We ran PBEsol on FeMn₃ScLuC₄ (C2) and found that its calculated bandgap is 0.00 eV.
When HfTeH₂ (R3m) is calculated with PBEsol (remark: doubtful: the gap is so narrow that the bands may be crossed or inverted), the calculated bandgap is 0.13 eV.
We ran HSE06 on the (110) surface of Zr2Ag3 (I4/mmm) (9.5 Å film) and found that its calculated bandgap is 0.00 eV.
When a (110)-oriented CuRh surface (I4₁/amd) (11.7 Å film) is calculated with PBEsol, the calculated bandgap is 0.00 eV.